Q: What does dielectric-dependent r²SCAN hybrid on r²SCAN geometries give for S_P at the In core of the 90° Shockley partial dislocation in InP [F-43m] (Burgers vector 1/6⟨112⟩, line along ⟨110⟩, glide plane (111), core structure: glide set, with the double-period reconstruction, one defect per 16.7 Å of line) (remark: the same calculation in r2SCAN missed its lab check in Si; includes the potential of a charged line, which depends on the cell)?
A: The binding energy to the dislocation (positive if they attract, charge +1) is 0.55 eV.

Task: estimate the dielectric-dependent r²SCAN hybrid on r²SCAN geometries result for interstitial titanium atom at a pure-edge Lomer dislocation in Ge [Fd-3m] (Burgers vector 1/2⟨110⟩, line along ⟨110⟩, glide plane (001), core structure: 5/7 ring, one defect per 16.1 Å of line) (remark: the same calculation in r2SCAN missed its lab check in Si; may be much too strong, as the cell's other dislocations add to the shear; an electronic state is unsure; the crystal between the cell's cores is strongly sheared).
Answer: binding energy to the dislocation (positive if they attract, Fermi level 12% of the way up the gap, charge +1 at the core and +2 in the bulk) 0.63 eV

Q: What does HSE06 on r²SCAN geometries give for Ni interstitial at the Si-core 90° basal Shockley partial dislocation in SiC [P63mc] (4H polytype, Burgers vector 1/3⟨1-100⟩, line along ⟨11-20⟩, glide plane (0001), core structure: glide set, with the single-period reconstruction, one defect per 12.3 Å of line) (remark: the same calculation in r2SCAN missed its lab check in Si; the clean core has a lower form, which was corrected for)?
A: The binding energy to the dislocation (positive if they attract, charge 0) is 1.62 eV and the binding energy to the dislocation (positive if they attract, charge +1) is 2.17 eV.

Task: estimate the dielectric-dependent r²SCAN hybrid on r²SCAN geometries result for P substituting for Sb at the Sb core of a 90° Shockley partial in GaSb [F-43m] (Burgers vector 1/6⟨112⟩, line along ⟨110⟩, glide plane (111), core structure: glide set, with the double-period reconstruction, one defect per 17.3 Å of line) (remark: the same calculation in r2SCAN missed its lab check in Si; an electronic state is unsure).
Answer: binding energy to the dislocation (positive if they attract, charge 0) 0.40 eV

Q: What does HSE06 on r²SCAN geometries give for Hf substituting for Si at the 30° Shockley partial in Si [Fd-3m] (Burgers vector 1/6⟨112⟩, line along ⟨110⟩, glide plane (111), core structure: glide set, with its core atoms paired along the line, one defect per 15.4 Å of line) (remark: the same calculation in r2SCAN missed its lab check)?
A: The binding energy to the dislocation (positive if they attract, charge 0) is 1.09 eV.

Q: What does DFT (r2SCAN) give for Cu_Ga at the perfect basal screw dislocation in GaN [P63mc] (Burgers vector 1/3⟨11-20⟩, line along ⟨11-20⟩, core structure: shuffle set, in the middle of a six-membered ring, one defect per 12.7 Å of line) (remark: this method missed its lab check in Si)?
A: The binding energy to the dislocation (positive if they attract, Fermi level 0.16 eV above the valence band) is 1.20 eV and the binding energy to the dislocation (positive if they attract, Fermi level 2.15 eV above the valence band) is 1.28 eV.

Q: What does HSE06 on r²SCAN geometries give for Al substituting for Ga at the Ga core of a 30° Shockley partial in GaAs [F-43m] (Burgers vector 1/6⟨112⟩, line along ⟨110⟩, glide plane (111), core structure: glide set, with its core atoms paired along the line, one defect per 16.0 Å of line) (remark: the same calculation in r2SCAN missed its lab check in Si)?
A: The binding energy to the dislocation (positive if they attract, Fermi level 0.42 eV above the valence band) is 0.04 eV and the binding energy to the dislocation (positive if they attract, Fermi level 1.27 eV above the valence band) is 0.04 eV.

Task: estimate the DFT (PBEsol) result for interstitial H at the 1/2⟨110⟩ 60° dislocation in Pt [Fm-3m] (Burgers vector 1/2⟨110⟩, line along ⟨110⟩, glide plane (111), one defect per 8.3 Å of line) (remark: the same calculation in r2SCAN missed its lab check in other metals).
Answer: binding energy to the dislocation (positive if they attract) 0.55 eV

Q: What does DFT (PBEsol) give for Ir substituting for Mo at a ⟨100⟩ edge dislocation in Mo [Im-3m] (Burgers vector b = ⟨100⟩, ξ = ⟨011⟩, glide on (011), linear defect density of 1 per 8.9 Å) (remark: the same calculation in r2SCAN missed its lab check in other metals)?
A: The binding energy to the dislocation (positive if they attract) is 1.41 eV.

Q: What does DFT (PBEsol) give for In solute substituting for Ir at the edge dislocation with Burgers vector 1/2⟨110⟩ in Ir [Fm-3m] (b = 1/2⟨110⟩, line direction ⟨112⟩, slip plane (111), defect spacing of 9.4 Å along the line) (remark: the same calculation in r2SCAN missed its lab check in other metals)?
A: The binding energy to the dislocation (positive if they attract) is 1.24 eV.

Task: estimate the RPBE on PBEsol geometries result for interstitial He at the 1/2⟨110⟩ edge dislocation in Al [Fm-3m] (Burgers vector 1/2⟨110⟩, line along ⟨112⟩, glide plane (111), one defect per 9.8 Å of line) (remark: the same calculation in r2SCAN missed its lab check).
Answer: binding energy to the dislocation (positive if they attract) 1.17 eV

Task: estimate the HSE06 on r²SCAN geometries result for tin on the zinc sublattice at a threading screw dislocation with b = [0001] in ZnO [P63mc] (b = [0001], line direction [0001], lowest-energy core found, one defect every 10.4 Å along the line) (remark: the same calculation in r2SCAN missed its lab check in Si; the core shifts or is rebuilt, so it depends on the defects' spacing).
Answer: binding energy to the dislocation (positive if they attract, Fermi level 0.39 eV above the valence band) 1.14 eV and binding energy to the dislocation (positive if they attract, Fermi level 2.42 eV above the valence band) 1.76 eV

Task: estimate the DFT (r2SCAN) result for Y substituting for Al at a mixed (a+c) threading dislocation in AlN [P63mc] (b = 1/3⟨11-23⟩, line direction [0001], slip plane (1-100), lowest-energy core found, one defect every 10.0 Å along the line) (remark: this method missed its lab check in Si; may not be converged with the cell's size).
Answer: binding energy to the dislocation (positive if they attract, Fermi level 0.9 eV above the valence band) 2.66 eV and binding energy to the dislocation (positive if they attract, Fermi level 3.58 eV above the valence band) 3.11 eV

Q: What does RPBE on PBEsol geometries give for Nb-site Ti impurity at the screw dislocation (b = 1/2⟨111⟩) in Nb [Im-3m] (1/2⟨111⟩ dislocation, line along ⟨111⟩, one defect every 8.5 Å along the dislocation) (remark: the same calculation in r2SCAN missed its lab check in other metals)?
A: The binding energy to the dislocation (positive if they attract) is 0.12 eV.

Task: estimate the DFT (r2SCAN) result for interstitial Li at the P core of the 90° Shockley partial in GaP [F-43m] (Burgers vector 1/6⟨112⟩, line along ⟨110⟩, glide plane (111), core structure: glide set, with the double-period reconstruction, one defect per 15.4 Å of line) (remark: this method missed its lab check in Si; includes the potential of a charged line, which depends on the cell).
Answer: binding energy to the dislocation (positive if they attract, Fermi level 0.45 eV above the valence band) -0.05 eV and binding energy to the dislocation (positive if they attract, Fermi level 1.15 eV above the valence band) 1.33 eV

Q: What does r²SCAN on RPBE geometries give for Rh substituting for Co at the basal ⟨a⟩ edge dislocation in Co [P63/mmc] (b = 1/3⟨11-20⟩, ξ ∥ ⟨1-100⟩, gliding on (0001), periodic images of the defect 8.7 Å apart along the line) (remark: this method missed its lab check in other metals; this method wrongly puts fcc cobalt below hcp)?
A: The binding energy to the dislocation (positive if they attract) is 0.13 eV.

Task: estimate the dielectric-dependent r²SCAN hybrid on r²SCAN geometries result for Ge on C's site at the Lomer edge dislocation in C [Fd-3m] (Burgers vector 1/2⟨110⟩, line along ⟨110⟩, glide plane (001), core structure: 5/7 ring, one defect per 10.1 Å of line) (remark: the same calculation in r2SCAN missed its lab check in Si; the crystal between the cell's cores is strongly sheared).
Answer: binding energy to the dislocation (positive if they attract, charge 0) 5.62 eV